1. Pt1 Sc2 Si2 [P4/mbm, tetragonal]: DFT-r2SCAN resistivity × MFP, worst axis 39.0 ×10⁻¹⁶ Ω m²
2. Pt3CuBe2 [P4/mmm]: DFT-r2SCAN resistivity × MFP, worst axis 12.0 ×10⁻¹⁶ Ω m²
3. Ga12 Nd2 Pd1 [P4/nbm, tetragonal]: DFT-r2SCAN resistivity × MFP, worst axis 49.3 ×10⁻¹⁶ Ω m²
4. BaSrSb2 [Cm]: r2SCAN+rVV10 resistivity × MFP, worst axis 407 ×10⁻¹⁶ Ω m²
5. Ag1 Ba2 Cu1 [Pmc2_1, orthorhombic]: DFT-r2SCAN resistivity × MFP, worst axis 35.7 ×10⁻¹⁶ Ω m²
6. Ti2 W1 Zr1 [P4/mmm, tetragonal]: DFT-r2SCAN resistivity × MFP, worst axis 11.0 ×10⁻¹⁶ Ω m²
7. Pd1 Sc3 Si2 [Pnma, orthorhombic]: DFT-r2SCAN resistivity × MFP, worst axis 57.6 ×10⁻¹⁶ Ω m², spin polarization P of the electric current -17 %
8. Ir2 Ni1 Sc4 Zn1 [R-3m, rhombohedral]: DFT-r2SCAN resistivity × MFP, worst axis 13.3 ×10⁻¹⁶ Ω m²